{"formula": "ordered SnPbS1.5Se0.5", "sg": "Pmmm", "xc": "r2SCAN+SOC", "remark": "doubtful: the cell and its end members may not have kept one structure", "energy relative to the composition-weighted average of Pb4S3Se and Sn4S3Se in their Pmmm forms [meV/atom]": 7.643}
{"formula": "SnPb3S3Se", "sg": "Pmmm", "xc": "PBEsol", "remark": "doubtful: the cell and its end members may not have kept one structure", "energy relative to the composition-weighted average of Pb4S3Se and Sn4S3Se in their Pmmm forms [meV/atom]": 3.442}
{"formula": "Sn3PbS3Se", "sg": "Pmmm", "xc": "r2SCAN+SOC", "remark": "doubtful: the cell and its end members may not have kept one structure", "energy relative to the composition-weighted average of Pb4S3Se and Sn4S3Se in their Pmmm forms [meV/atom]": -1.582}